| Formula | System | Functional | Remark | Shortest adsorbate-to-substrate Al–Co bond distance [Å] | Shortest adsorbate-to-substrate Cl–Co bond distance [Å] | r_max(Al–Cl), adsorbate-internal bonds [Å] |
|---|---|---|---|---|---|---|
| AlCl3 on Al/Co-terminated CoAl(110) with 17.6 preadsorbed Co atoms per nm² | slab area 0.91 × 10⁻¹⁴ cm² per cell | rev-vdW-DF2 | an adsorbed state may be short-lived; it may split as it lands | 2.32 | 2.36 | 2.42 |